Computed values

Ge(001) with an overlayer of SiO$_2$, O atom (bonded to 2 Si at 1.61 to 1.63 Å with an angle of 131°; 1.1 Å into the amorphous SiO2 from the interface) in a stack by DFT-HSE06 (remark: one small model of the interface) -> IAO atomic charge of oxygen in the electronic ground state -0.95 e
surface reaction CNH$_2$(ads) → NH$_2$(ads) + C(ads) on Si-terminated IrSi(011) (lattice constants b < a < c) by RPBE//rev-vdW-DF2 (remark: not checked against measurements) -> surface reaction energy ΔE, each adsorbate in its own cell 0.54 eV
amorphous InGaZnO4 of low density (5.24 g/cm³), O atom (bonded to 3 In and 1 Ga; 3.27 Å from the defect) at interstitial H (charge -1; as a hydroxyl; nearest metals Zn at 2.4 Å, In at 2.7 Å, Zn at 2.8 Å, In at 2.9 Å and In at 2.9 Å) by DFT-r2SCAN (remark: such values missed their lab check; a learned potential made the glass; it may ionize in a larger cell; metals trap two of the electrons, and in HSE06 such forms are almost never as stable as charge +1) -> C_Q(¹⁷O) 2.46 MHz, EFG asymmetry parameter η 0.42
the gas-phase dissociative electron attachment e⁻ + B(CH2Ph)Cl2 → BCl2⁻ + CH2Ph by B2GP-PLYP-D3(BJ)//ωB97X-D3(BJ) (remark: not checked against measurements; spin-contaminated) -> thermochemical onset at 0 K 2.83 eV
silicon (100)-(2×1) surface with one OH group and one hydrogen atom per dimer and the groups lined up on one side of the row, band of the torsion of CH3 bonded to C (mixed with the skeletal bend at Hf bonded to three N and O; skeletal bend at N bonded to two C and Hf; one mode per cell) at the reacting site after the step O-H* + Hf(NEtMe)4 → O-Hf(NEtMe)3* + HNEtMe, cell area 1.2 nm² by rev-vdW-DF2 (remark: the product may have lower forms) -> harmonic frequency 305 cm^-1
germanium (100) surface, initially bare with p(2×2) buckled dimers, after adsorption of 4.7 × 10¹⁴ HCl molecules/cm², 1.28 nm² surface cell by r²SCAN+rVV10 (remark: a rebuilt layer, which a real surface needn't reach) -> broken back-bond count per simulation cell 2
second reaction intermediate of Si-O bond breaking in the wet etching of SiO$_2$ by aqueous NH$_2$O⁻ (cluster model SiF$_3$-OSi(OH)$_3$), 3 further explicit waters, etchant at 1 mol/L, associative path; at this point: adduct by ωB97M-V/SMD//B3LYP-D4 -> WBI of the Si–O bond to the leaving group 0.53, IAO charge on the central Si atom 1.93 e, IAO charge q(O) of the leaving atom -1.03 e
the reaction W((CH3)3CN)* → W(CH3C(CH2)(CH3)N)* + H* on W(110) by r²SCAN+rVV10//rev-vdW-DF2 (remark: the same calculation in rev-vdW-DF2 missed its lab check; a bond is so stretched that an adsorbate may be little more than its pieces; a ligand is bound by another atom than usual; the barrier may be far too high, as the path may not begin at the reactant's lowest pose) -> energy barrier for the surface reaction from the adsorbed initial state 1.32 eV